Simulation summary

Crystal & Symmetry & Theory & Remark & Result \\
\hline
Ti2IrPdCu2Al2 & No. 115 & r²SCAN & - & mean Bader charge on titanium atoms 1.47 e; mean Bader charge on iridium atoms -2.84 e; mean Bader charge on palladium atoms -2.04 e; mean Bader charge on copper atoms -0.67 e; mean Bader charge on aluminum atoms 1.64 e \\
VFeCoSn & No. 216 & r²SCAN & - & ε″ (interband, 3 eV) 19; ε″ (interband, 5 eV) 8.5 \\
KPr(SO4)2 & No. 2 & r²SCAN & 4f levels left out & hydrostatic pressure coefficient of the energy gap 61.5 meV/GPa; calculated dE_g/d ln V -2.97 eV; calculated direct-gap volume deformation potential a_V -2.84 eV; inverse volume compressibility 48.3 GPa \\
Tl3Pr2PmS6 & No. 12 & HSE06 & 4f levels left out & calculated direct band gap 2.76 eV; calculated E_g^SOC 2.14 eV; calculated direct band gap with SOC 2.59 eV \\
Nb12Au3Al & No. 47 & r²SCAN & - & number of electrons in occupied 4d states per Nb atom 4.3; niobium 4d band centre (filled states only, Fermi level at zero) -2.00 eV; number of electrons in occupied 5d states per Au atom 9.4; gold 5d band centre (filled states only, Fermi level at zero) -5.74 eV; number of electrons in occupied 3p states per Al atom 2.2; aluminum 3p band centre (filled states only, Fermi level at zero) -2.69 eV \\
Rb2YPuO6 & No. 225 & r²SCAN & - & total magnetic moment per atom 0.00 μ_B/atom \\
Sc4N2Se3 & No. 12 & r2SCAN shifted to the HSE06 gap & - & calculated offset of the absorption onset above the band gap 0.29 eV; energy at which direct absorption first reaches 10 per micrometre 3.27 eV; 589 nm absorption coefficient due to k-conserving transitions 0.00 per μm; ideal solar cell efficiency η (thickness L = 0.5 μm, direct absorption) 11.0 % \\
MgRuGe & P4/nmm & r²SCAN & - & DOS at E_F 0.31 per eV per atom \\
NaInGe & No. 216 & r²SCAN & - & DOS at E_F 0.011 per eV per atom \\
Y5Ru2Rh & I4/mcm & r²SCAN & - & ε″ (interband, 0.5 eV) 78; ε″ (interband, 0.75 eV) 54; ε″ (interband, 1 eV) 34; ε″ (interband, 1.25 eV) 30; ε″ (interband, 1.5 eV) 28; ε″ (interband, 2 eV) 22 \\
ordered Cs3AgBr1.5Cl0.5 & No. 12 & r2SCAN+rVV10 & - & hole effective mass along the b axis 1.5 mₑ \\
Sr5La3Mn4W4O24 & P1 & HSE06 & - & calculated bandgap energy 1.14 eV \\
SrMn3(P2O7)2 & P21/c & HSE06 & - & calculated bandgap energy 5.22 eV \\
Ca2NiZn2P3 & No. 194 & r²SCAN & - & Drude plasma energy ħΩ_p 2.70 eV; root mean square (RMS) electron velocity on the Fermi surface 4.48 ×10⁵ m/s; ρλ 35.7 ×10⁻¹⁶ Ω m²; minimum unscreened plasma frequency 0.25 eV; ω_p,max 3.30 eV; resistivity–mean free path product along the best axis 23.9 ×10⁻¹⁶ Ω m² \\
KC4O3SF9 & No. 2 & r2SCAN+rVV10 & - & Pugh's ratio B/G 2.28; longitudinal wave velocity 3.37 km s⁻¹; transverse speed of sound 1.77 km s⁻¹; average sound velocity 1.98 km s⁻¹; θ_D 255 K; minimum lattice thermal conductivity 0.72 W/m-K \\
K2Tl2Te2S & No. 12 & r2SCAN+rVV10 & - & mean Bader charge on potassium atoms 0.82 e; mean Bader charge on thallium atoms 0.44 e; mean Bader charge on tellurium atoms -0.77 e; mean Bader charge on sulfur atoms -0.97 e \\